Calculations on LaCoIn5 in P4/mmm with AM05 yield a DOS near E_F (about ±0.2 eV) of 0.400 states/eV per atom.
With HISS+SOC, we obtain for 4H-Au (started as P63/mmc) a DOS near E_F (about ±0.2 eV) of 0.243 states/eV per atom.